Calculated properties

The etch step (*N)2(*NH)SiCl + HF(g) + H2O(g) → (*N)2(*NH)SiF + HCl(g) + H2O(g) (HF replacing Cl, with H2O as the proton's relay) on β-Si$_3$N$_4$(0001) with surface group densities of 6.0 nm⁻² for NH$_2$ and 6.0 nm⁻² for NH (1.50 nm² cell) was studied in rev-vdW-DF2//r2SCAN+rVV10 (remark: not checked against measurements), where its co-adsorption energy of the two reactant molecules (negative if bound) equals -1.33 eV.